1. Zr2TiIn (space group P4/mmm): r2SCAN+SOC density of states within about 0.4 eV of the Fermi level 1.047 states/eV per atom
2. Sc4IrCu2Al (space group R-3m), Zr substituting for Sc (next to 3 Al, 4 Cu, 1 Ir and 6 Sc), 1 in 16: optB88-vdW density of states within about 0.4 eV of the Fermi level 0.643 states/eV per atom
3. La6RhCo2 (10-10) (space group P-31m, #162), d_slab = 12.1 Å: HSE (remark: doubtful: it includes the strain energy of another functional's geometry) surface energy 0.93 J/m2
4. BaAu2InSn (space group I-4m2), (100) surface, 4.6 Å film: GGA-PBEsol work function 3.66 eV
5. RbSbTe2 (space group R3m, #160): PET-MAD-S 1.6 (machine-learned potential) energy of formation -0.62 eV/atom
6. AgCd2GaSe4 (010) (space group Cm, #8), d_slab = 10.4 Å: r²SCAN electron affinity 4.31 eV
7. ordered Cd0.2Zn0.8Se0.4Te0.6 (space group Cm, #8), phosphorus at the tellurium position (P_{Te}) (next to 3 Cd and 1 Zn), 1 of 9 replaced: SOGGA (remark: doubtful) net spin moment of the cell 0.500 μB, largest spin moment on one atom 0.067 μB
8. Cu2CdGeS3Te (010) (space group Cm, #8), d_slab = 7.9 Å: GW (G₀W₀@r2SCAN) computed band gap 2.66 eV
9. LaCu4P3 (space group P4/mmm, #123), neutral copper-site vacancy (V_{Cu}), 32-atom simulation cell, with respect to the elemental phases: HSE (remark: doubtful: it includes the strain energy of another functional's geometry) defect formation energy 1.05 eV
10. BaCa2MgSe4 (space group Cmcm, #63): B1WC computed widest gap near the Fermi level 2.813 eV, computed gap between filled and empty levels 2.813 eV
11. LaIrZn (space group Pnma, #62): PET-OMAD-S (machine-learned potential) lowest optical phonon at the zone centre (negative if imaginary) 53.11 cm⁻¹
12. La2Pd2Ge (space group P4/mbm), (100) surface, 11.3 Å film: vdW-DF3-opt1 computed band gap 0.00 eV
13. Pb2SBr2 (space group Cmcm, #63): HSE computed band gap 2.42 eV
14. RbKSb2S4 (space group C2), (100) surface, 19.0 Å film: HSE mean distance to the nearest neighbour 2.616 Å, distance between the film's outermost nuclei 18.22 Å, shortest distance between two atoms 2.397 Å
15. K2FeGeTe4 (space group I-42m, #121), neutral iron-site vacancy (V_{Fe}), 32-atom simulation cell, with respect to the elemental phases: MACE-MPA-0 (machine-learned potential) defect formation energy 0.18 eV
16. La2AuGe (space group P4/mmm), (110) surface, 10.3 Å film: BLYP (remark: doubtful) density of states within about 0.2 eV of the Fermi level 0.800 states/eV per atom